Calculated properties

| compound | space group | method | remark | energy of mixing from Cs3Rb2AuBi2 and Cs3Rb2AuSb2 in the R-3m structure [meV/atom] |
|---|---|---|---|---|
| Cs₃Rb₂AuBiSb | R3m | AM05 | doubtful: it includes the strain energy of another functional's geometry | 0.457 |